Computed values

At the HSE06 level, a (001)-oriented surface of orthorhombic dinickel boride (Ni$_{2}$B) (Pnma) (6.2 Å slab) shows a calculated energy gap of 0.00 eV. In the lab, bulk Ni2B (I4/mcm) shows a band gap of 0 eV (metallic, no gap).
At the r²SCAN level, a (101) film of O2 Sb3 Sr6 (about 15 Å thick, orientation given in the ordered crystal's axes, with carbon in place of the outermost oxygen) shows a calculated energy gap of 0.00 eV.
At the HSE06 level, a (11-20) film of K1 P1 Zn1 (about 10 Å thick, orientation given in the ordered crystal's axes, with sodium in place of the outermost potassium) shows a calculated energy gap of 1.93 eV.
According to HSE06, a (100) film of Pd1 Ti1 (t ≈ 11 Å, outermost Pd atoms replaced with Ni) has a calculated energy gap of 0.00 eV.
At the HSE06 level, the (001) surface of Ni6AuZn5 (P2/m) (18.7 Å film) shows a calculated energy gap of 0.00 eV.
According to HSE06, rhombohedral Ba1 O6 Os1 Rh1 Sr1 (R3) (remark: doubtful) has a calculated energy gap of 1.37 eV.
At the r²SCAN level, tetragonal Cl5 In1 K4 (I4/m) shows a calculated energy gap of 3.57 eV.
At the HSE06 level, a (110) film of Bi1 Mn1 O4 (about 8 Å thick, orientation given in the ordered crystal's axes, with sulfur in place of the outermost oxygen) shows a calculated energy gap of 0.00 eV.
At the PBEsol level, orthorhombic Cd2 Hg1 S2 Se1 (Cmc2$_{1}$) shows a calculated energy gap of 0.36 eV.
According to HSE06@PBE, monoclinic Mo4 S2 Se1 Te5 (Cm) has a calculated energy gap of 0.85 eV.
According to PBEsol, a (001)-oriented surface of orthorhombic Al6 Ir5 (Immm) (6.3 Å slab) has a calculated energy gap of 0.00 eV.
According to HSE06, a (10$\bar{1}$0)-oriented surface of rhombohedral Cu1 F6 Pt1 (R$\bar{3}$) (5.8 Å slab) has a calculated energy gap of 0.95 eV.
At the PBEsol level, the (11-20) surface of Sc3HfPd4 (R-3m) (4.6 Å film) shows a calculated energy gap of 0.00 eV.
According to PBEsol+DMFT, tetragonal As1 F2 O1 Sb1 Sr2 Ti2 (I4mm) has a calculated energy gap of 0.00 eV.
At the HSE06 level, a (10$\bar{1}$0)-oriented surface of hexagonal Cd1 S2 Sn1 (P6$_{3}$mc) (14.1 Å slab) (remark: doubtful: the cells may differ in a second way, such as a distortion that only some of them made, so their differences needn't come from the stated change) shows a calculated energy gap of 1.75 eV.
At the evGW0@r2SCAN level, tetragonal Hg1 Mg1 Te4 Zn2 (I$\bar{4}$2m) shows a calculated energy gap of 2.08 eV.
At the PBEsol level, cubic Al8 Ni1 Rh3 (Pm$\bar{3}$m) shows a calculated energy gap of 0.00 eV.
According to HSE06, monoclinic As1 Cd1 P1 Si1 (Cc) has a calculated energy gap of 1.86 eV.
At the LAK level, a (100)-oriented surface of tetragonal yttrium oxychloride (9.7 Å slab) shows a calculated energy gap of 4.79 eV.
According to HSE06, a (11$\bar{2}$0)-oriented surface of trigonal C1 Hf1 Te1 Zr1 (P$\bar{3}$m1) (5.2 Å slab) has a calculated energy gap of 0.00 eV.
At the HSE06 level, a (010) film of Cu2 Ni1 Ti1 (about 8 Å thick, orientation given in the ordered crystal's axes, with platinum in place of the outermost copper) shows a calculated energy gap of 0.00 eV.
At the PBEsol level, RuNiSi (Pnma) shows a calculated energy gap of 0.00 eV.
At the HSE06 level, a (10$\bar{1}$0)-oriented surface of hexagonal In1 Pd2 Sr1 (P6$_{3}$/mmc) (11.9 Å slab) shows a calculated energy gap of 0.00 eV.
At the HSE12 level, orthorhombic Br1 F2 K3 (Immm) shows a calculated energy gap of 6.23 eV.